DFT results

Compound  Space group  Theory  Formation energy from the elements [eV atom⁻¹]  expt.
Nb$_{2}$TaTe$_{5}$  C2/m  r2SCAN+rVV10  -0.5  -
Ta$_{3}$InN$_{6}$  Ia$\bar{3}$  DFT-r2SCAN  -1.0  -
P$_{3}$O$_{6}$F$_{3}$  R3m  r2SCAN+rVV10  -2.3  -
perovskite CuSeO3  Pnma  r2SCAN+U+rVV10  -0.9  CuSeO3 (orthorhombic, Pbca): formation enthalpy -431.5 kJ/mol (298 K)
Sn$_{8}$Pd$_{9}$CoHf$_{8}$  F$\bar{4}$3m  DFT-r2SCAN  -0.7  -
Ni$_{2}$Gd$_{2}$O$_{5}$  Cmcm  r2SCAN+U  -2.3  -
AlSr$_{2}$S$_{3}$  P2/c  DFT-r2SCAN  -1.9  -
Mn$_{3}$YC  Pm$\bar{3}$m  DFT-r2SCAN  0.0  -
GeSi$_{2}$N$_{4}$  P$\bar{3}$m1  r2SCAN+rVV10  -0.9  -
Bi2NiMnO6  C2/c  r2SCAN+U  -1.5  -
GaCl$_{2}$F  C2/m  r2SCAN+rVV10  -1.8  -
Nb$_{2}$SnO$_{5}$  P2$_{1}$/c  r2SCAN+rVV10  -2.5  -
ScBaF  P4mm  DFT-r2SCAN  -2.0  -
Fe$_{10}$LuSi$_{2}$  Immm  DFT-r2SCAN  -0.2  -
Ta$_{3}$GdO$_{9}$  P2$_{1}$/m  DFT-r2SCAN  -3.3  -
Cu$_{2}$KCl$_{4}$F  P$\bar{1}$  DFT-r2SCAN  -1.3  -
ZrLa$_{2}$O$_{5}$  Pmmn  DFT-r2SCAN  -3.6  -
LaFeAl  P4/nmm  r2SCAN+rVV10  0.0  -
chalcopyrite InLiS$_{2}$  -  r2SCAN+rVV10  -1.1  -
Mo$_{3}$Ge$_{2}$  Pnma  DFT-r2SCAN  0.0  -
TiGe$_{3}$N$_{5}$  R$\bar{3}$m  DFT-r2SCAN  -0.5  -
Mn2BN  P-6m2  DFT-r2SCAN  -0.1  -
SrBa$_{2}$SeO$_{6}$  Fm$\bar{3}$m  DFT-r2SCAN  -2.3  -
Ag$_{2}$S$_{2}$O$_{5}$  C2  r2SCAN+rVV10  -0.9  -